Calculated properties

According to rev-vdW-DF2, a sheet of InGaSe2 (space group C2/m) (1 layer) has a calculated lowest direct bandgap of 1.701 eV.

According to DFT-HSE06, the (100) surface of β-silver gallate (slab thickness = 10.9 Å) has a calculated lowest direct bandgap of 1.821 eV. As measured, bulk AgGaO2 (β, cristobalite structure, Pna21) has a band gap of 2.18 eV.

According to HSEsol, the (010) surface of BeCd2SeTe2 (space group Imm2) (slab thickness = 8.5 Å) has a calculated lowest direct bandgap of 1.955 eV.

According to DFT-HSE06, the (110) surface of gallium orthoniobate (space group I4_1md) (slab thickness = 4.6 Å) has a calculated lowest direct bandgap of 5.080 eV.

According to DFT-HSE06, Pb5STe4 (space group R-3m) has a calculated lowest direct bandgap of 1.056 eV.

According to vdW-DF3-opt2, a sheet of NaAlP2Se6 (space group C2) (3 layers) has a calculated lowest direct bandgap of 2.122 eV.

According to HISS, the (100) surface of AsGa2Sb (space group Pmn2_1) (slab thickness = 10.4 Å) has a calculated lowest direct bandgap of 1.424 eV. Experimentally, bulk GaAs0.5Sb0.5 (alloy, F-43m) has a band gap of 0.81 eV.

At the DFT (LDA) level, Al4As4GaP (space group Cm) shows a calculated lowest direct bandgap of 1.339 eV.

At the r2SCAN+D3(BJ)-ATM level, a sheet of AsS2 (space group C2) (thickness of 3 layers) shows a calculated lowest direct bandgap of 2.364 eV.

According to HSE12+SOC, the (11-20) surface of Mg2S4TeZn3 (space group R3m) (slab thickness = 5.9 Å) has a calculated lowest direct bandgap of 3.377 eV.

At the HSE12s level, the (100) surface of Sr2ZnWO6 (space group I4/m) (8.3 Å film) shows a calculated lowest direct bandgap of 4.003 eV.

According to DFT-r2SCAN, the (001) surface of ZnSi2O5 (space group Cmcm) (4.9 Å film) has a calculated lowest direct bandgap of 3.457 eV.

At the DFT-PBEsol level, the (11-20) surface of AlAs4B3 (space group R3m) (slab thickness = 7.0 Å) shows a calculated lowest direct bandgap of 0.873 eV.

According to DFT-HSE06, Cu2S2SeSi (space group Imm2) has a calculated lowest direct bandgap of 1.407 eV.

According to N12-SX, the (110) surface of Cu2MgS2Se2Si (space group Fmm2) (slab thickness = 11.0 Å) has a calculated lowest direct bandgap of 2.266 eV.

According to HSEsol, a (110) film of CuScSe2 (approximately 11 Å thick, indexed in the ordered unit cell, with Te on the outermost Se sites) has a calculated lowest direct bandgap of 1.794 eV.

At the DFT (LDA) level, the (010) surface of Ba2Sb4Sn2Sr (space group C2/m) (slab thickness = 5.3 Å) shows a calculated lowest direct bandgap of 0.250 eV.

According to HSE06+D3, a sheet of WMoS2Te2 (space group P2/m) (3 layers) has a calculated lowest direct bandgap of 1.782 eV.

According to r2SCAN+D3(BJ), the (11-20) surface of AsGa3In2Sb4 (space group R3m) (slab thickness = 8.8 Å) has a calculated lowest direct bandgap of 1.170 eV.

At the DFT-HSE06 level, the (010) surface of Ba2GeO2Te2 (space group P2_1/m) (slab thickness = 12.8 Å) shows a calculated lowest direct bandgap of 2.147 eV.

According to DFT-HSE06, the (11-20) surface of As2YbZn2 (space group P-3m1) (slab thickness = 6.2 Å) has a calculated lowest direct bandgap of 0.832 eV.

At the DFT (LDA) level, the (11-20) surface of Cd2Hg2MgTe5 (space group R3m) (slab thickness = 9.2 Å) shows a calculated lowest direct bandgap of 1.297 eV.

According to DFT-HSE06, the (11-20) surface of AlCOY (space group R-3m) (slab thickness = 8.6 Å) has a calculated lowest direct bandgap of 1.638 eV.

At the DFT-HSE06 level, the (110) surface of Sr2AuSb (space group Fm-3m) (11.0 Å film) shows a calculated lowest direct bandgap of 0.916 eV.